Simulation summary

When an O atom (bonded to 1 In, 2 Ga and 1 Zn at 1.90 to 2.36 Å) in low-density non-crystalline InGaZnO4 (mass density 5.53 g/cm³) (quenched sample no. 8, free of defects) is calculated with LAK on r2SCAN geometries (remark: such values missed their lab check; a learned potential made the glass), the oxygen-17 quadrupolar coupling C_Q is -2.27 MHz.